Simulation summary

| compound | case | theory | remark | harmonic normal-mode frequency [cm⁻¹] | harmonic freq. (deuterated, H → D) [cm⁻¹] |
|---|---|---|---|---|---|
| OH-terminated α-cristobalite SiO₂(101) with 4.9 single Si-OH groups per nm² | band of the antisymmetric Hf-Cl stretch of Cl bonded to Hf (one mode per cell) at the reacting site after the step Ta-O-H* + HfCl4 → Ta-O-HfCl3* + HCl (earlier: TaCl5 binds at O-H and loses Cl as HCl, then H2O replaces the grafted group's Cl with OH, releasing HCl (four times)), 1.6 nm² cell | r²SCAN+rVV10 | such values missed their lab check in r2SCAN+rVV10; the product may have lower forms; less sure, as it couples to atoms that were held | 331 | 327 |